Simulation summary

Crystal & Case & Theory & Remark & Result \\
\hline
amorphous SiO$_2$ surface with an OH density of 4.1 nm⁻² & etch step (*O)3Si(OH) + HF(g) + H2O(g) → (*O)3SiF + H2O(g) + H2O(g) (HF replacing OH, with H2O as the proton's relay), at one SiO₄ unit with initial-state Si–O distances of 1.60, 1.63, 1.64 and 1.64 Å, lateral cell area 1.45 nm² & r2SCAN+rVV10 & one patch of a glass that a learned potential made; one site of one small amorphous model; the surface is metastable, as it has a lower form & lower bound on the imaginary frequency of the first-order saddle point 103 cm^-1 \\
otherwise H-passivated Si(110) surface & reaction Si3H8(g) → Si3H7* + H* (dissociative adsorption) at two bonded surface atoms (bare Si and bare Si), in-plane supercell area of 1.25 nm² & r2SCAN+rVV10 & so low a frequency is only rough & lower limit on ν$_i$ of the TS imaginary mode 141 cm^-1 \\